Simulation summary

At the MACE-MPA-0 (machine-learned potential) level, PtNi2Al (space group I-4m2) shows an elastic stiffness constant C44 of 98.33 GPa, a Poisson's ratio (Voigt–Reuss–Hill average) of 0.341, a v_L (polycrystal) of 5.084 km s⁻¹, a transverse elastic wave velocity in the polycrystal of 2.498 km s⁻¹ and an elastic Debye temperature θ_D of 358.7 K.

According to MACE-MPA-0 (machine-learned potential), ZrNi6Al (space group P4/mmm) has an elastic stiffness constant C44 of 114.5 GPa, a Poisson's ratio (Voigt–Reuss–Hill average) of 0.284, a v_L (polycrystal) of 6.071 km s⁻¹, a transverse elastic wave velocity in the polycrystal of 3.332 km s⁻¹ and an elastic Debye temperature θ_D of 478.8 K.

At the PET-OMAD-S (machine-learned potential) level, PtAl6Ge2 (space group P-62m) shows an elastic stiffness constant C44 of 37.59 GPa, a Poisson's ratio (Voigt–Reuss–Hill average) of 0.306, a v_L (polycrystal) of 5.138 km s⁻¹, a transverse elastic wave velocity in the polycrystal of 2.715 km s⁻¹ and an elastic Debye temperature θ_D of 353.6 K.

At the PET-OMat-S (machine-learned potential) level, La2Pd3NiAl2 (space group P3m1) shows an elastic stiffness constant C44 of 23.54 GPa, a Poisson's ratio (Voigt–Reuss–Hill average) of 0.340, a v_L (polycrystal) of 4.093 km s⁻¹, a transverse elastic wave velocity in the polycrystal of 2.014 km s⁻¹ and an elastic Debye temperature θ_D of 246.1 K.

According to PET-OMat-S (machine-learned potential), Zn4SSeTe2 (space group R3m) has an elastic stiffness constant C44 of 21.38 GPa, a Poisson's ratio (Voigt–Reuss–Hill average) of 0.290, a v_L (polycrystal) of 4.026 km s⁻¹, a transverse elastic wave velocity in the polycrystal of 2.189 km s⁻¹ and an elastic Debye temperature θ_D of 246.5 K.

According to PET-OMAD-S (machine-learned potential), AuCu4 (space group I4/m) has an elastic stiffness constant C44 of 65.97 GPa, a Poisson's ratio (Voigt–Reuss–Hill average) of 0.382, a v_L (polycrystal) of 4.227 km s⁻¹, a transverse elastic wave velocity in the polycrystal of 1.850 km s⁻¹ and an elastic Debye temperature θ_D of 267.9 K.

According to HSE06, BaCd2SrZn2 (space group P-3m1) has an elastic stiffness constant C44 of 10.08 GPa, a Poisson's ratio (Voigt–Reuss–Hill average) of 0.303, a v_L (polycrystal) of 2.966 km s⁻¹, a transverse elastic wave velocity in the polycrystal of 1.576 km s⁻¹ and an elastic Debye temperature θ_D of 168.4 K.

According to PET-OMat-S (machine-learned potential), PdTi2Zn (space group I4/mmm) has an elastic stiffness constant C44 of 62.78 GPa, a Poisson's ratio (Voigt–Reuss–Hill average) of 0.426, a v_L (polycrystal) of 4.424 km s⁻¹, a transverse elastic wave velocity in the polycrystal of 1.586 km s⁻¹ and an elastic Debye temperature θ_D of 214.4 K.

According to PET-OMAD-S (machine-learned potential), Ga2S2Te (space group I41md) has an elastic stiffness constant C44 of 22.24 GPa, a Poisson's ratio (Voigt–Reuss–Hill average) of 0.212, a v_L (polycrystal) of 3.538 km s⁻¹, a transverse elastic wave velocity in the polycrystal of 2.138 km s⁻¹ and an elastic Debye temperature θ_D of 240.3 K.

According to PET-OMat-S (machine-learned potential), Hf3Bi2 (space group R-3m) has an elastic stiffness constant C44 of 42.36 GPa, a Poisson's ratio (Voigt–Reuss–Hill average) of 0.290, a v_L (polycrystal) of 3.238 km s⁻¹, a transverse elastic wave velocity in the polycrystal of 1.760 km s⁻¹ and an elastic Debye temperature θ_D of 198.2 K.

At the PBEsol level, Hf2MoPd (space group Fm-3m) shows an elastic stiffness constant C44 of 73.70 GPa, a Poisson's ratio (Voigt–Reuss–Hill average) of 0.311, a v_L (polycrystal) of 4.588 km s⁻¹, a transverse elastic wave velocity in the polycrystal of 2.404 km s⁻¹ and an elastic Debye temperature θ_D of 308.9 K.

At the PET-OMat-S+D3(BJ) (machine-learned potential) level, ClLaO4Sb2 (space group P4/mmm) shows an elastic stiffness constant C44 of 10.37 GPa, a Poisson's ratio (Voigt–Reuss–Hill average) of 0.315, a v_L (polycrystal) of 4.310 km s⁻¹, a transverse elastic wave velocity in the polycrystal of 2.242 km s⁻¹ and an elastic Debye temperature θ_D of 293.4 K.

At the PET-OMat-S (machine-learned potential) level, InPd5 (space group R32) shows an elastic stiffness constant C44 of 30.90 GPa, a Poisson's ratio (Voigt–Reuss–Hill average) of 0.375, a v_L (polycrystal) of 4.220 km s⁻¹, a transverse elastic wave velocity in the polycrystal of 1.890 km s⁻¹ and an elastic Debye temperature θ_D of 251.3 K.

According to PET-OMat-S (machine-learned potential), Cu3Mo3Rh2 (space group P-4m2) has an elastic stiffness constant C44 of 93.05 GPa, a Poisson's ratio (Voigt–Reuss–Hill average) of 0.369, a v_L (polycrystal) of 5.295 km s⁻¹, a transverse elastic wave velocity in the polycrystal of 2.415 km s⁻¹ and an elastic Debye temperature θ_D of 336.6 K.

At the PBEsol level, CuInSn (space group F-43m) shows an elastic stiffness constant C44 of 22.15 GPa, a direction-averaged Drude plasma frequency of 7.836 eV, a direction-averaged ρλ of 9.558 10⁻¹⁶ Ω m², a Poisson's ratio (Voigt–Reuss–Hill average) of 0.345, a v_L (polycrystal) of 3.686 km s⁻¹ and a transverse elastic wave velocity in the polycrystal of 1.792 km s⁻¹.

At the PET-OMat-S (machine-learned potential) level, TiBC (space group P63/mmc) shows an elastic stiffness constant C44 of 153.6 GPa, a Poisson's ratio (Voigt–Reuss–Hill average) of 0.238, a v_L (polycrystal) of 9.507 km s⁻¹, a transverse elastic wave velocity in the polycrystal of 5.573 km s⁻¹ and an elastic Debye temperature θ_D of 915.7 K.

At the SevenNet-0 (machine-learned potential) level, LuO6SbZr (space group P312) shows an elastic stiffness constant C44 of 75.60 GPa, a Poisson's ratio (Voigt–Reuss–Hill average) of 0.297, a v_L (polycrystal) of 5.850 km s⁻¹, a transverse elastic wave velocity in the polycrystal of 3.144 km s⁻¹ and an elastic Debye temperature θ_D of 441.9 K.

According to MACE-MPA-0 (machine-learned potential), Br6Ca2InNa (space group R3) has an elastic stiffness constant C44 of 10.29 GPa, a Poisson's ratio (Voigt–Reuss–Hill average) of 0.331, a v_L (polycrystal) of 3.013 km s⁻¹, a transverse elastic wave velocity in the polycrystal of 1.515 km s⁻¹ and an elastic Debye temperature θ_D of 155.4 K.

At the PET-MAD-S 1.6 (machine-learned potential) level, GeRuV (space group P-6m2) shows an elastic stiffness constant C44 of 19.56 GPa, a Poisson's ratio (Voigt–Reuss–Hill average) of 0.390, a v_L (polycrystal) of 5.378 km s⁻¹, a transverse elastic wave velocity in the polycrystal of 2.286 km s⁻¹ and an elastic Debye temperature θ_D of 319.6 K.

At the PET-OMat-S (machine-learned potential) level, Ca2Ni (space group I4/mcm) shows an elastic stiffness constant C44 of 15.04 GPa, a Poisson's ratio (Voigt–Reuss–Hill average) of 0.272, a v_L (polycrystal) of 4.482 km s⁻¹, a transverse elastic wave velocity in the polycrystal of 2.507 km s⁻¹ and an elastic Debye temperature θ_D of 281.4 K.

At the PET-OMAD-S (machine-learned potential) level, CdHgSTe (space group P3m1) shows an elastic stiffness constant C44 of 3.60 GPa, a Poisson's ratio (Voigt–Reuss–Hill average) of 0.431, a v_L (polycrystal) of 2.918 km s⁻¹, a transverse elastic wave velocity in the polycrystal of 1.018 km s⁻¹ and an elastic Debye temperature θ_D of 111.5 K.

At the PBEsol level, Br2IK (space group R-3m) shows an elastic stiffness constant C44 of 6.27 GPa.

According to LDA, As3Ga2In2Sb (space group P3m1) has an elastic stiffness constant C44 of 23.92 GPa, a Poisson's ratio (Voigt–Reuss–Hill average) of 0.291, an empirically estimated Vickers hardness of 4.305 GPa, a v_L (polycrystal) of 4.142 km s⁻¹, a transverse elastic wave velocity in the polycrystal of 2.248 km s⁻¹ and an elastic Debye temperature θ_D of 251.0 K.

According to PBEsol, InLaScZn (space group F-43m) has an elastic stiffness constant C44 of 45.89 GPa, a direction-averaged Drude plasma frequency of 3.068 eV, a direction-averaged ρλ of 18.40 10⁻¹⁶ Ω m², a Poisson's ratio (Voigt–Reuss–Hill average) of 0.301, a v_L (polycrystal) of 4.041 km s⁻¹ and a transverse elastic wave velocity in the polycrystal of 2.157 km s⁻¹.